formula; symmetry; system; theory; computed VBM–CBM gap [eV]; experiment
h-WO₃(11-20) slab; P6/mmm, No. 191; 12.3 Å film; HSEsol; 1.30; WO3 (hexagonal, P6/mmm): optical gap = 3.17 eV (nanostructure, hydrothermal nanosheet film grown with 20% ethanol, UV-Vis Tauc plot)
Li; Fm-3m; (110) surface, 6.1 Å film; DFT (r2SCAN); 0.00; bulk Li (bcc, Im-3m): band gap = 0 eV (a metal, no gap)
HfTiO4; -; (001) film, about 7 Å thick (on the ordered crystal's own axes), with Te for the outermost O; DFT (PBEsol); 0.49; -
Pb₃SSe₂; Immm, No. 71; -; HSE06@PBE; 0.77; -